DFT results

Mn3Sn [P6_3/mmc], Sn-site Bi (BiSn), substitution level 1/6 | PBEsol | a-axis length: 5.390 Å | lattice parameter c: 4.254 Å | average distance from the impurity site to the 12 nearest atoms: 2.741 Å | change in cell volume per atom: 1.019 %